Calculated properties

cesium uranyl chloride (#12), neutral oxygen-site vacancy (V_O), 36-atom simulation cell, with respect to the elemental phases by HSE06 (remark: doubtful: it includes the strain energy of another functional's geometry) => formation energy 3.97 eV
Ni6FeCr (#123), neutral antisite nickel on the iron sublattice (Ni_Fe), 32-atom simulation cell, with respect to the elemental phases by r2SCAN => formation energy 0.84 eV
WNbS3Se (#156), neutral sulfur-site vacancy (V_S) (site 1 of 6), 48-atom simulation cell, with respect to the elemental phases by HSE06 (remark: doubtful: it includes the strain energy of another functional's geometry) => formation energy 3.68 eV
Cu2AuPd5 (#139), neutral nitrogen interstitial (N_i), 32-atom simulation cell, with respect to the elemental phases by HSE06 (remark: doubtful: it includes the strain energy of another functional's geometry) => formation energy 2.17 eV
PtRh9Ru2 (#123), neutral rhodium-site vacancy (V_Rh) (site 3 of 4), 48-atom simulation cell, with respect to the elemental phases by r2SCAN => formation energy 2.12 eV
AlGaBN3 (#36), neutral interstitial boron (B_i), 24-atom simulation cell, with respect to the elemental phases by r2SCAN+D3(BJ)-ATM => formation energy 4.76 eV
IrRh2Ni5 (I4/mmm), neutral Ir vacancy, 32-atom cell, from the pure elements by SevenNet-l3i5 (machine-learned potential) => formation energy 1.01 eV
TaNb2WS8 (R3m), neutral Ta-on-Nb antisite (site 2 of 2), 36-atom cell, from the pure elements by rVV10 => formation energy 0.03 eV
BaLaMn2S5 (P4/mmm), neutral La vacancy, 36-atom cell, from the pure elements by PBEsol (remark: not the ground state) => formation energy 6.78 eV
Al3InAs4 (#115), neutral arsenic-site vacancy (V_As) (site 5 of 5), 32-atom simulation cell, with respect to the elemental phases by r2SCAN => formation energy 4.29 eV
Ga4AgAu3Ba2 (#115), neutral barium-site vacancy (V_Ba), 30-atom simulation cell, with respect to the elemental phases by HSE06 (remark: doubtful: it includes the strain energy of another functional's geometry) => formation energy 3.15 eV
La2PbI2 (R-3m), neutral I-on-Pb antisite, 35-atom cell, from the pure elements by PET-OMat-S+D3(BJ) (machine-learned potential) => formation energy -1.83 eV
Al10CuIrW4 (#123), neutral antisite copper on the tungsten sublattice (Cu_W) (site 2 of 3), 32-atom simulation cell, with respect to the elemental phases by r2SCAN => formation energy -0.24 eV
Sn3Rh4Sb (#6), neutral boron interstitial (B_i), 32-atom simulation cell, with respect to the elemental phases by vdW-DF-C09 (remark: doubtful: it includes the strain energy of another functional's geometry) => formation energy 0.51 eV
Al3Ag8 (#12), neutral antisite aluminum on the silver sublattice (Al_Ag) (site 3 of 4), supercell size: 33 atoms, chemical potential limit: Al-rich by LDA (remark: doubtful: it includes the strain energy of another functional's geometry) => formation energy -0.10 eV
GaCd2AgS2Se2 (#6), neutral sulfur-site vacancy (V_S) (next to 2 Cd and 2 Ga), 32-atom simulation cell, with respect to the elemental phases by SevenNet-0 (machine-learned potential) => formation energy 2.54 eV